Calculated properties

Li4RhO4 in P-1 by r2SCAN -> mean electron mass 2.20 electron masses
CsNaSb in I4/mmm by r²SCAN+rVV10 -> mean electron mass 0.29 electron masses
SrCoOsO6 in P312 by r²SCAN+U -> mean electron mass 7.60 electron masses
Cs2SiCl5F in I4mm by r²SCAN+rVV10 -> mean electron mass 0.67 electron masses
CuRhO2 in P63/mmc by r2SCAN -> mean electron mass 0.61 electron masses
CdI2-type manganese iodide by r²SCAN+U+rVV10 -> mean electron mass 1.20 electron masses
CsLiUTe3 in Cmcm by r²SCAN+rVV10 -> mean electron mass 3.00 electron masses
RbAuSiH6 in P1 by r2SCAN -> mean electron mass 0.83 electron masses